Within PBE, the (100) surface of Sr2HfTiO6 (I4/m) (11.3 Å film) is found to have a surface energy of 1.00 J/m2.

A (100)-oriented surface of ordered Zr0.5Ti0.5O2 (C2/m, No. 12) (15.4 Å thick film) was studied in rigid-ion Morse (force field), where its surface energy equals 1.63 J/m2.